Calculated properties

We ran r2SCAN on the recoil ejection of S from the surface of copper (110) (clean starting surface, added sulfur coverage 11.2 nm⁻²) (S recoil perpendicular to and away from the surface, outermost site, 4 S–Cu surface bonds, cell area 0.72 nm², 0 K) and found that its mean length of its S-Cu bonds to the surface before the kick is 2.23 Å, its Bader charge on the kicked S atom before the kick is -0.64 e and its mean partial charge from Bader analysis on the copper attached to it before momentum transfer is 0.45 e.